Simulation summary

Formula & Case & Theory & Remark & Result \\
\hline
the reaction Ru(tmm)(CO)3* → Ru(CO)3* + tmm* on Al-terminated RuAl(100) precovered with 14.9 Al per nm² & 1.61 nm² cell, tmm: trimethylenemethane & harmonic transition-state theory on rev-vdW-DF2 & this method missed its lab check on clean surfaces' barriers; the surface itself rearranges; an adsorbed state may be short-lived; the barrier may be far too high, as the path may not begin at the reactant's lowest pose; the layer is metastable; the path may rise further; only an estimate, as no saddle converged; may be too fast, as any rise to the separated fragments isn't counted & log10(kf/s⁻¹) at 200 °C 4.2; log10(kf/s⁻¹) at 300 °C 5.8; log10(kf/s⁻¹) at 400 °C 6.9 \\
HCOOH* → CHOH* + O* on acac-precovered Mo(110) (2.3 acac/nm²) & 1.75 nm² cell, acac: acetylacetonate & harmonic transition-state theory on optB88-vdW//rev-vdW-DF2 & the same calculation in rev-vdW-DF2 missed its lab check on clean surfaces' barriers; the layer has a lower arrangement that the search missed & log10(kf/s⁻¹) at 200 °C 12.4; log10(kf/s⁻¹) at 300 °C 12.5; log10(kf/s⁻¹) at 400 °C 12.6; log10 kb (s⁻¹ per site, unit coverages) at 300 °C -0.1 \\
RhCl(PF3)2* → RhCl(PF3)* + PF3* on Rh(211) precovered with 5.6 Cl atoms/nm² & slab cell with a surface area of 1.78 nm² & harmonic transition-state theory on r²SCAN+rVV10//rev-vdW-DF2 & the same calculation in rev-vdW-DF2 missed its lab check on clean surfaces' barriers; a bond is so stretched that an adsorbate may be little more than its pieces; an adsorbed state may be short-lived; it may split as it lands; the slab's lower magnetic state isn't used; may be too fast, as any rise to the separated fragments isn't counted & log10(kf/s⁻¹) at 200 °C 11.6; log10(kf/s⁻¹) at 300 °C 11.7; log10(kf/s⁻¹) at 400 °C 11.7 \\
the reaction CHCHCHCHCCHCH* → CHCHCCHCCHCH* + H* on Al/Cu-terminated η2-CuAl(001) (axes b < c < a) & - & harmonic transition-state theory on r²SCAN+rVV10//rev-vdW-DF2 & the same calculation in rev-vdW-DF2 missed its lab check on barriers & log10(kf/s⁻¹) at 200 °C 2.9; log10(kf/s⁻¹) at 300 °C 4.8; log10(kf/s⁻¹) at 400 °C 6.1; log10 kb (s⁻¹ per site, unit coverages) at 300 °C 3.3 \\